Calculated properties

Formula	System	Functional	Remark	IR intensity per cell with the field normal to the surface [km/mol]
H/Si(100)-(2×1) at 1 ML coverage (one H on each dimerized Si)	band of the Si-Si stretch of Si bonded to three C and Si (mixed with the motion of the slab's own bonds; one mode per cell) at the reacting site after the step Si-H* + SiMe3Cl → Si-SiMe3* + HCl, cell area 1.2 nm²	r2SCAN+rVV10	not checked against measurements; this method's intensities are noisy on Si and Ge, and weak ones by twofold or more; the product may have lower forms; less sure, as it couples to atoms that were held	0.2